First-principles data

Compound, System, Theory, Remark, d_min(Ag-N) at the Ag solute [Å], d_min(Ag-Mo) at the Ag solute [Å], d_min(Ag-Si) at the Ag solute [Å], Q_Bader(Ag solute) [e], Atomic volume of the Ag solute (Voronoi) [Å3]
interfacial Ag in the Mo(110)/Si3N4(0001) coincidence interface (beta polymorph of Si3N4), "most stable site, one solute atom per 1.05 nm², matched at 15:2 surface cells, rotated by 19.5°, Si3N4 strained by 3.6% and 1.5%", r²SCAN, "an idealized interface, with no sites tried inside the Si3N4", 2.74, 2.76, 3.01, -0.25, 18.3